Simulation summary

formula	space group	case	theory	volume [Å³/atom]
UFe4B	P6/mmm	-	MACE-MPA-0 (machine-learned potential)	12
IrB$_{2}$	Pmmn	15 GPa	DFT-PBEsol	9